Computed values

Compound	Symmetry	Functional	Result
Yb₃Mg₂Si₃	No. 63	DFT-r2SCAN	density 6.15 g/cm³; cohesive energy 3.46 eV/atom; states at Fermi level 1.057 per eV per atom
ZrFe₅Ge	No. 129	DFT-r2SCAN	density 7.58 g/cm³; energy above competing phases 30 meV/atom; cohesive energy 4.93 eV/atom; states at Fermi level 0.61 per eV per atom